First-principles data

clean (101̄0) surface of AlN, reaction C3H8(g) → CH(CH3)2* + H* (dissociative adsorption; CH(CH3)2 goes to the Al atom and H to the N atom) at two top atoms that face each other across a trough (bare Al and bare N), 1.23 nm² cell / r²SCAN+rVV10 / final-state C–Al bond length (new bond) 2.01 Å / final-state H–N bond length (new bond) 1.02 Å